DFT results

DFT (r2SCAN) predicts that an O atom (bonded to 3 In and 1 Zn; 3.88 Å from the defect) at interstitial H (charge +1; as a hydroxyl; nearest metals Ga at 2.4 Å, In at 2.6 Å, Zn at 3.2 Å, Zn at 3.4 Å and Ga at 3.8 Å) in amorphous InGaZnO4 of low density (5.24 g/cm³) (remark: such values missed their lab check; a learned potential made the glass; the structure isn't a minimum in HSE06) has a quadrupole coupling C_Q of ¹⁷O of 3.59 MHz and a field-gradient asymmetry η of 0.55.